Simulation summary

r2SCAN meta-GGA gives a Ga atom (bonded to 5 O; 3.78 Å from the defect) at an O vacancy (charge 0; the missing O was bonded to 3 Ga; nearest metals Ga at 1.5 Å, Ga at 1.6 Å, Ga at 2.1 Å, Ga at 3.2 Å and Ga at 3.4 Å) in amorphous form of Ga$_{2}$O$_{3}$ (remark: such values missed their lab check; a learned potential made the glass; the sign means little, as η is near 1) a quadrupole interaction constant C_Q of the ⁷¹Ga nucleus of -9.7 MHz and an EFG asymmetry parameter η of 0.91. r²SCAN + Kubo-Greenwood on PBEsol geometries gives randomly distributed Si vacancies in SiTi (#62) (3.1 per 100 lattice sites, i.e. 6% of the Si sublattice, ferromagnetic initialization, static lattice, directionally averaged) (remark: may be somewhat high, as the method gives the perfect crystal a resistivity too; the host has few or slow carriers, so it may be off severalfold; this functional tends to overestimate metals' moments; relaxed without spin) a spin-resolved residual resistivity for spin aligned with the starting magnetization of 250 μΩ-cm and a spin-down residual resistivity (spin antiparallel to the initial moments) of 290 μΩ-cm. r2SCAN meta-GGA predicts that an O atom (bonded to 1 Ga and 2 Zn; 1.69 Å from the defect) at interstitial H (charge -1; as a hydroxyl; nearest metals Zn at 2.3 Å, Zn at 2.4 Å, Zn at 2.6 Å, Ga at 2.6 Å and Zn at 2.6 Å) in amorphous Ga-Zn oxide (Ga:Zn = 1:5) (remark: not checked against measurements; a learned potential made the glass; metals trap two of the electrons, and in HSE06 such forms are almost never as stable as charge +1; includes a lasting rearrangement of the glass; without the cell's charged background, about 0.2 eV higher per unit of positive charge; with the core hole its sign may differ) has an initial-state chemical shift of the O 1s binding energy from its mean in the defect-free film of -0.41 eV and an initial-state O 1s core-level shift (CLS) from the same atom's binding energy in the pristine structure of 0.12 eV. optB88-vdW//rev-vdW-DF2 gives AlFI_ads → AlI_ads + F_ads on aluminum-terminated NiAl(100) (remark: the same calculation in rev-vdW-DF2 missed its lab check) an activation energy from the adsorbed reactant of 0.27 eV. DFT (PBEsol) predicts that polar orthorhombic (Pca21) Hf$_{0.5}$Zr$_{0.5}$O$_{2}$ with Gd on 12.5% of the cation sites and compensating vacancies on 3.12% of the O sites (in-plane cell vectors of the polar phase's (001) plane scaled by +2% biaxial strain, own orientation of lowest energy, one special quasi-random Hf$_{14}$Zr$_{14}$Gd$_{4}$O$_{62}$ cell) (remark: not checked against measurements; 4f levels left out) has a calculated energy gap (counting any defect levels) of 3.7 eV. ωB97M-V//r²SCAN+rVV10 predicts that TaCl$_{5}$ on hydroxylated wurtzite ZnO(0001) (5.6 bridging OH/nm²) (coverage 0.92 per nm², reacted: split into TaCl4 (on O and Zn) and Cl (on Zn), 1 Ta-Cl bond opened) (remark: not checked against measurements; the slab has an unscreened polarization field; other products may be lower) has a reactive adsorption energy from the gas (negative if exothermic) of -5.14 eV. HISS predicts that fluorine on the nitrogen site near the interface of Si$_{3}$N$_{4}$ on polar-face GaN (at a depth of 3.2 Å in GaN, measured from interface 1 between its Ga face (0001) and Si$_{3}$N$_{4}$) (remark: one site in one model; the same calculation in HSE06 missed its lab check) has a thermodynamic charge-state transition energy (+2/0) from the valence band top of GaN of 2.99 eV. r2SCAN meta-GGA gives ClNa (#225) (stretched along [100], otherwise unconstrained) an E$_{strain}$ at tensile strain ε = 9.4% of 23.1 meV per atom and an E$_{strain}$ at tensile strain ε = 10% of 25.5 meV per atom. HSE06 hybrid DFT predicts that Be$_{C}$–O$_{C}$ in diamond (C) (charge -1, spin 1/2, about Cs symmetry, nucleus: C with 4 C at 1.54 to 1.55 Å, 2.52 Å from the atom with the most spin, mean of 2 alike) has an isotropic ¹³C hyperfine coupling constant of 11.8 MHz, a ¹³C anisotropic hyperfine parameter b (A∥ = a + 2b) of 1.40 MHz, a Voronoi atomic spin population ρ of 0.010 electrons, an integrated s spin density inside the atomic PAW sphere of 0.002 electrons and a site-projected net spin of p character (PAW sphere) of 0.006 electrons. r2SCAN meta-GGA predicts that an added fluorine atom in amorphous Hf$_{41}$Si$_{11}$N$_{48}$ (in one cell, at the most stable site, with nearby atoms Hf 2.07, Hf 2.18, N 2.77 Å away) (remark: a most stable site has a host atom moved to another place, and a lower one may have been missed; a learned potential made the glass) has a F vib. freq. (lowest of 3, fixed host) of 160 1/cm, a F vibrational frequency (host atoms fixed, middle of three modes) of 214 1/cm and a F vibrational frequency (frozen host, highest of three modes) of 451 1/cm. optB88-vdW//rev-vdW-DF2 gives Al(CH3CH(CH2)CH3)2Cp adsorbed on Al/Cu-terminated η2-CuAl(001) (axes b < c < a) (remark: the same calculation in rev-vdW-DF2 missed its lab check; an adsorbate's ring lies on the surface, and has nearly left its metal) an E$_{form}$ vs. Al(CH$_{3}$CH(CH$_{2}$)CH$_{3}$)2Cp(g) of -1.94 eV and a formation energy, ΔE$_{form}$, using solid Al, CH$_{4}$ gas and H$_{2}$ gas as references of 8.72 eV. r2SCAN meta-GGA gives Ga substituting for Ta in amorphous Ir$_{45}$Ta$_{55}$ (averaged over sites) (remark: a learned potential made the glass) a Bader partial charge of gallium of -0.05 e, a QTAIM atomic volume of Ga of 13.2 Å³, an atomic magnetic moment of Ga of 0 μB and a d$_{NN}$ of Ga of 2.58 Å. PBE0-D3(BJ)//ωB97X-D3(BJ) gives the gas-phase reaction RhH(CO)$_{4}$ + CH$_{3}$SH → Rh(CH$_{3}$S)(CO)$_{4}$ + H$_{2}$ (remark: the same calculation in ωB97M-V missed its lab check on transition metals' reaction enthalpies) a reaction enthalpy ΔH$_{r}$ (298 K) of 15.9 kJ/mol. RPBE predicts that WC (P-6m2) (WC-type structure, in tension along [10-11], other stresses relaxed) has a true axial stress σ$_{t}$ under 13.8% tensile strain of 42.7 GPa and a true axial stress σ$_{t}$ under 15% tensile strain of 41.2 GPa. r²SCAN+rVV10 gives the band of the Si-N stretch of NH2 bonded to Si (one mode per cell) at the reacting site after the step N-H* + SiH3(NiPr2) → N-SiH3* + HNiPr2 on (0001) face of beta-Si$_{3}$N$_{4}$ carrying 6.0 NH$_{2}$ sites and 6.0 NH sites per nm² (simulation cell of 1.5 nm²) (remark: the product may have lower forms) an avg. bond length (stretching bonds) of 1.727 Å and a Cartesian harmonic force constant k coupling the two atoms along their bond of 20.3 eV/Å². r²SCAN+rVV10 predicts that a single Y adatom on bare anatase TiO2(101) (remark: this method missed its lab check on metal adatoms; a lower site may have been missed; the adatom is metastable, as it's lower once it enters or rearranges the surface) has an adsorption energy relative to the free atom (negative = bound) of -6.175 eV. TASK on r²SCAN+rVV10 geometries gives γ-InSe (R3m) doped with Si on 2% of the In sites (3.4×10²⁰ cm⁻³) (bulk layered host, neutral dopants in periodic supercell geometry at the site neighboring 3 Se and 1 In (bottom half of the layer in z), lattice held at undoped r2SCAN+rVV10 values, site sym. 3m, w/o SOC) (remark: the same calculation in HSE06 missed its lab check; another form is close in energy, and other methods may prefer it) a rigid-band blue shift of the absorption edge of the undoped host at the same electron density of 0.752 eV, an optical mass m$_{opt}$ of the unperturbed host bands filled to the same electron concentration of 0.362 mₑ and an unscreened plasmon energy of the undoped host at matched electron density in the rigid-band approximation (RBA) of 1.14 eV. r2SCAN meta-GGA gives an Er$_{Zr}$ center in ordered Hf$_{0.5}$Zr$_{0.5}$O$_{2}$ (#2) (alloy with an ordered atomic arrangement) (remark: this charge state isn't settled) a r$_{min}$(Er–O), charge state q = +3 of 2.13 Å and an Er off-site displacement, q = +3 of 0.21 Å. r²SCAN-D4//rev-vdW-DF2 predicts that crystalline Ru(GeCl$_{3}$)$_{2}$(CO)$_{4}$ (molecular solid, space group: P21/c, formula units per primitive cell: 2) (remark: the same calculation in rev-vdW-DF2 missed its lab check on differences between like compounds) has a sublimation energy excluding zero-point and thermal contributions of 108.8 kJ/mol, a subl. enthalpy (298 K) of 103.0 kJ/mol and a change in D4 dispersion energy on sublimation (static, gas minus crystal) of 65.9 kJ/mol. r²SCAN+rVV10 predicts that the band of the rock of CH2 bonded to C and N (mixed with the rock of CH3 bonded to C; 2 modes per cell) at the reacting site after the step O-H* + SiMe3(NEt2) → O-SiMe2(NEt2)* + CH4 on a-SiO$_{2}$ with 4.1 surface OH sites per nm² (simulation cell of 1.5 nm²) (remark: one small patch, and a learned potential made the glass; the product may have lower forms) has a contribution of the assigned motion to the band of 44 %. r²SCAN+rVV10 predicts that polar orthorhombic (Pca21) Hf0.5Zr0.5O2 with Sr on 6.25% of the cation sites and compensating vacancies on 3.12% of the O sites ((001) film at -2% biaxial strain, one quasi-random Hf15Zr15Sr2O62 cell, lowest unconstrained path found for polarization reversal in 32 formula units) has a cell volume per cation at the saddle point of 33.09 Å³ and a calculated energy gap (at the transition state) of 4.2 eV. r2SCAN meta-GGA gives an O atom (bonded to 3 In and 1 Ga; 3.06 Å from the defect) at an O vacancy holding one H (charge +1; as H on metal; the missing O was bonded to 1 In, 1 Ga and 2 Zn; nearest metals In at 2.0 Å, Zn at 2.1 Å, Zn at 2.3 Å, Ga at 2.5 Å and In at 3.6 Å) in amorphous oxide with a metal composition of In:Ga:Zn = 3:2:1 (remark: such values missed their lab check; a learned potential made the glass; includes a lasting rearrangement of the glass) a ¹⁷O quadrupolar coupling constant C_Q of 2.99 MHz and an EFG asymmetry parameter η of 0.65. r2SCAN meta-GGA gives an O atom (bonded to 1 In and 2 Ga; 3.36 Å from the defect) at an O vacancy with one H 3.8 Å away (charge -1; as H on metal; the missing O was bonded to 3 Ga; the metals nearest to the vacant site are Ga at 1.4 Å, In at 2.1 Å, Zn at 2.4 Å, Ga at 3.3 Å and Ga at 3.4 Å) in amorphous oxide with a metal composition of In:Ga:Zn = 1:3:2 (remark: such values missed their lab check; a learned potential made the glass; metals trap two of the electrons, and in HSE06 such forms are almost never as stable as charge +1) a ¹⁷O quadrupolar coupling constant C_Q of 5.53 MHz and an EFG asymmetry parameter η of 0.21. RPBE//rev-vdW-DF2 gives SiH$_{2}$Cl on the Si-terminated tetragonal MoSi$_{2}$(112) surface at an initial F coverage of 16.9 atoms/nm² (A = 1.24 nm²) (remark: the same calculation in rev-vdW-DF2 missed its lab check on clean surfaces; the surface itself rearranges; the layer rearranges into a higher form than its reference, and a lower one may exist; an adsorbed state may be short-lived; the layer has a lower arrangement that the search missed; may include a further rebuilding of the surface) a coverage-induced change in adsorption energy from the clean surface (positive if weaker) of 1.89 eV. HSE06 on r²SCAN geometries predicts that an In atom (bonded to 5 O and 1 H; to 5 O without the defect; 2.01 Å from the defect) at interstitial H (charge -1; as H on metal; nearest metals In at 1.7 Å, In at 2.0 Å, In at 3.0 Å, In at 3.3 Å and In at 3.4 Å) in a-InGaO (In:Ga = 3:1) (remark: such values missed their lab check, which had only other elements; a learned potential made the glass; usually not the lowest form at this charge) has an indium-115 quadrupolar coupling C_Q of 140 MHz. r²SCAN on r²SCAN+rVV10 geometries gives the adsorbed product of the step O-H* + ZrCp(NMe2)3 → O-Zr(C5H5)(NMe2)2* + HNMe2 on hydroxylated bixbyite In$_{2}$O$_{3}$(111) surface with 3.4 bridging OH groups per nm² (areal coverage of 0.56 per square nanometer) (remark: the product may have lower forms) a change in vacuum level on adsorption (after minus before) of -0.24 eV. RPBE//rev-vdW-DF2 gives Ru(C6H6)(chd) adsorbed on Al-terminated RuAl(100) precovered with 1.9 CH3CH(CH2)CH3 per nm² (1.61 nm² cell, chd: 1,3-cyclohexadiene) (remark: the same calculation in rev-vdW-DF2 missed its lab check on clean surfaces) an adsorption energy (negative values indicate binding) of 0.66 eV. PBEsol ΔSCF on r²SCAN+rVV10 geometries predicts that a C atom (in C3NiO3; bonded to O and Ni; one of 3 alike) of the adsorbed product of the step Ni(CO)4 → Ni(CO)3* + CO* on clean Cu(111) (areal coverage of 1.14 per square nanometer) (remark: not checked against measurements; the product may have lower forms) has a C 1s BE shift (adsorbate-free surface WF added, ref. C bound to O and Ni in Ni(CO)$_{4}$ gas) of -2.94 eV. DLPNO-CCSD(T)/CBS//B3LYP-D4 plus ωB97M-V/SMD solvation with no outer waters and a literature proton hydration energy gives the aqueous-phase conversion of [Pd(C$_{3}$H$_{3}$O$_{4}$)(H$_{2}$O)$_{3}$]⁺ to [Pd(C$_{3}$H$_{2}$O$_{4}$)(H$_{2}$O)$_{2}$] with release of H$_{2}$O and H⁺ (ligand, in any protonation state: malonate) (remark: the same calculation in ωB97M-V/SMD missed its lab check; the method's mean absolute error on like measurements is 4.4 log units) a dissociation constant (pKa, 25 °C) of -4.3. r²SCAN on HSE06 geometries gives Tc on Al's site in wurtzite AlN (P63mc) (charge +1, spin 1/2, about Cs symmetry, nucleus: N with 1 Tc at 1.90 Å and 3 Al at 1.92 to 1.95 Å, 1.9 Å from the atom with the most spin) a C$_{Q}$(¹⁴N) of 0.75 MHz and a Voronoi atomic spin population ρ of 0.081 electrons. r2SCAN meta-GGA predicts that B3-type AlN with cation-site occupancies of 2.08% Li and 4.17% Si (zero external stress, random alloy modelled by one Al$_{45}$Si$_{2}$LiN$_{48}$ SQS) (remark: not checked against measurements) has a total energy difference with respect to the wurtzite phase of 56.2 meV per formula unit. r2SCAN meta-GGA gives Ga$_{Si}$–S$_{Si}$ in c-Si (μ$_{tot}$(q = +1) = 0 μB, μ$_{tot}$(q = 0) = 1 μB) (remark: from an extrapolated curve; such barriers missed their lab check, and real ones can be far lower) an E$_{b}$,n (classical, CC diagram, q = +1 before capture) of 0.12 eV.